formula; symmetry; method; result
lithium selenide (110) on germanium(110), fit 2; -; r2SCAN+rVV10 with HSE06 band edges; "ΔEv (Li₂Se relative to Ge) -2.42 eV; ΔEc (Li₂Se relative to Ge) 0.583 eV"
ThCr2Si2-type LaCo2Si2; I4/mmm; r2SCAN; magnetic moment per atom 0.00 Bohr magnetons per atom